Simulation summary

When monoclinic Ba₃Ga₄Si₂ (barium gallium silicide) (C2/m, monoclinic) is calculated with PBEsol, the formation energy is -0.49 eV per atom.
We ran r2SCAN+D3(BJ) on trigonal bismuth monosulfide (P3̄m1, trigonal) and found that its formation energy is -0.38 eV per atom.
We ran LDA on tetragonal ordered W₀.₅Mo₀.₅Ru (P4/mmm, tetragonal) and found that its formation energy is 0.06 eV per atom.
We ran mBEEF on Hf6CO2 (P-31m) and found that its formation energy is -1.43 eV per atom.
We ran PBEsol on cubic double perovskite TaPb₂ScO₆ and found that its formation energy is -2.41 eV per atom.
We ran r2SCAN on tetragonal La₂MnO₄ (lanthanum manganese oxide) (I4/mmm, tetragonal) (remark: doubtful: it includes the strain energy of another functional's geometry) and found that its formation energy is -3.12 eV per atom.
When tetragonal Mg₂NaAlTe₄ (magnesium sodium aluminum telluride) (I4̄2m, tetragonal) is calculated with HSE06, the formation energy is -0.91 eV per atom.
When trigonal Zr₄Mg₂CN (P3̄m1, trigonal) is calculated with r2SCAN, the formation energy is -0.79 eV per atom.
When TaRh2 (Immm) is calculated with RPA@r2SCAN, the formation energy is -0.42 eV per atom.
We ran MACE-MPA-0 (machine-learned potential) on orthorhombic ordered Rb₀.₂₅K₁.₇₅O (Imm2, orthorhombic) and found that its formation energy is -1.07 eV per atom.
We ran PBEsol on monoclinic La₂IrGe (lanthanum iridium germanide) (P2₁/m, monoclinic) and found that its formation energy is -0.75 eV per atom.
We ran r2SCAN+rVV10 on hexagonal Zr₆FeBi₂ intermetallic (P6̄2m, hexagonal) and found that its formation energy is -0.33 eV per atom.
When monoclinic BaHfBi₂O₈ (barium hafnium bismuth oxide) (C2/m, monoclinic) is calculated with LAK (remark: doubtful: it includes the strain energy of another functional's geometry), the formation energy is -1.92 eV per atom.
When tetragonal ordered Ba₀.₅Sr₀.₅ZrO₃ (I4̄2m, tetragonal) is calculated with r2SCAN, the formation energy is -3.64 eV per atom.
We ran LDA on Cd2GeO4 (Pbam) (remark: doubtful: it includes the strain energy of another functional's geometry) and found that its formation energy is -1.65 eV per atom.
We ran PBEsol on cubic HfCoPdIn intermetallic (P4̄3m, cubic) and found that its formation energy is -0.50 eV per atom.
When Ba3La6CoCu2 (P-31m) is calculated with mBEEF (remark: doubtful: it includes the strain energy of another functional's geometry), the formation energy is 0.01 eV per atom.
When monoclinic AgPtIn₃ intermetallic (P2/m, monoclinic) is calculated with PBEsol, the formation energy is -0.23 eV per atom.
We ran r2SCAN on monoclinic WNbGe₂Si₂ (C2/m, monoclinic) and found that its formation energy is -0.21 eV per atom.
When CoAg4Cu5 (P3m1) is calculated with r2SCAN, the formation energy is 0.17 eV per atom.
When orthorhombic ordered CsCaAs₀.₂₅P₀.₂₅Sb₀.₅ (Ama2, orthorhombic) is calculated with PBEsol, the formation energy is -0.84 eV per atom.
When tetragonal CdRuNi₂C (cadmium ruthenium nickel carbide) (P4/mmm, tetragonal) is calculated with PBEsol, the formation energy is 0.03 eV per atom.
We ran MS0 on tetragonal Nb₂Ga intermetallic (I4/mmm, tetragonal) and found that its formation energy is -0.25 eV per atom.
We ran vdW-DF-cx on triclinic ordered ZnTe₀.₄S₀.₂Se₀.₄ (P1, triclinic) (ordered, space group P1, 39% unlike pairs) (remark: doubtful: it includes the strain energy of another functional's geometry) and found that its formation energy is -0.57 eV per atom.
We ran PET-OMat-S (machine-learned potential) on trigonal HgSb₂ (mercury antimonide) (P3̄m1, trigonal) and found that its formation energy is 0.03 eV per atom.
We ran PET-OMat-S (machine-learned potential) on orthorhombic Cs₂CdSi (cesium cadmium silicide) (Cmcm, orthorhombic) and found that its formation energy is -0.01 eV per atom.
When rhombohedral rubidium lead trichloride (R3̄c, rhombohedral) is calculated with r2SCAN, the formation energy is -1.74 eV per atom.
We ran LAK on hexagonal RbY₂TlSe₄ (rubidium yttrium thallium selenide) (P6̄m2, hexagonal) (remark: doubtful: it includes the strain energy of another functional's geometry) and found that its formation energy is -1.78 eV per atom.
We ran PBEsol on hexagonal Mg₂ZnAl intermetallic (P6₃/mmc, hexagonal) and found that its formation energy is 0.03 eV per atom.
When cubic TiOsFeAl intermetallic (F4̄3m, cubic) is calculated with SCAN+rVV10, the formation energy is -0.61 eV per atom.
When CdZn7S7Se (P3m1) is calculated with PBEsol, the formation energy is -0.75 eV per atom.
We ran OFR2 on PtCo2PdNi4 (Pmmm) (remark: doubtful: it includes the strain energy of another functional's geometry) and found that its formation energy is 0.00 eV per atom.